First-principles data

| Formula | Method | Result |
|---|---|---|
| mixed HSi–SiCl dimer structure (ε = +1%) | VASP (PBE, half hole) | ΔBE(Si 2p, left atom) 0.16 eV |
| +0.4%-strained Ir/Co₃/Pt₁/Cu₂ multilayer | spin-polarised PBEsol | workfunction 4.61 eV; work per unit area to detach the cap 4.07 J/m2 |